formula & symmetry & functional & static dielectric constant ε_0 & expt. \\
\hline
K₂Na₃(CN₂)₂(N₃) & P1 & DFT-r2SCAN & 8.0 & - \\
NaBaCoH₆ & P6₃mc & DFT-r2SCAN & 10.5 & - \\
celestine (SrSO4) & Pnma & r2SCAN+rVV10 & 15.1 & static permittivity = 11.5 (298 K) \\
Ag₂PbBr₄ & C2/m & DFT-r2SCAN & 19.3 & - \\
LiBiCl4 & P-1 & r2SCAN+rVV10 & 23.3 & - \\
KNb(BO₃)₂ & R-3 & DFT-r2SCAN & 11.5 & - \\
CdHf(CN₂)₃ & P-6c2 & DFT-r2SCAN & 11.1 & - \\
Ba₅O₄(O₂) & Cm & DFT-PBEsol & 31.1 & - \\
CaSO₄ & I222 & DFT-r2SCAN & 6.3 & CaSO4 (Cmcm): static permittivity = 5.6 \\
Nd₁₄Ti₁₅O₃₉S₁₂ & Cmm2 & DFT-r2SCAN & 65.6 & - \\
ThAg₂As₂ & R-3m & DFT-HSE06 & 25.1 & - \\
CsNbN₂ & I-42d & DFT-r2SCAN & 17.8 & - \\
PtGeSe & P2₁3 & DFT-r2SCAN & 25.8 & - \\
RbLu₂F₇ & Cmmm & DFT-r2SCAN & 6.6 & - \\
KTaP₂O₆(P₂O₇) & P2₁2₁2₁ & DFT-r2SCAN & 7.4 & - \\
Cs2AgCl & R-3m & DFT-r2SCAN & 6.3 & - \\